Simulation summary

FeSi-type RuSi (space group P213), Ir substituting for Ru, 25% Ir | PBEsol+DMFT | largest lasting moment of a d shell in the paramagnet: 0.129 μB | largest instantaneous moment of a d shell: 1.423 μB
Co<sub>7</sub>Hf<sub>4</sub>Ge<sub>6</sub> (space group Im-3m, no. 229), Sc<sub>Hf</sub>, 1-in-8 replacement | PBEsol+DMFT | largest lasting moment of a d shell in the paramagnet: 0.135 μB | largest instantaneous moment of a d shell: 1.421 μB
Ni<sub>7</sub>Pd (space group R-3m, no. 166), Cu<sub>Ni</sub> (site 3 of 4), 14.3% Cu-doped | PBEsol+DMFT | largest lasting moment of a d shell in the paramagnet: 0.432 μB | largest instantaneous moment of a d shell: 1.043 μB
B2 TiRu (space group Pm-3m), Fe substituting for Ru, 1 in 16 | PBEsol+DMFT | largest lasting moment of a d shell in the paramagnet: 0.170 μB | largest instantaneous moment of a d shell: 1.725 μB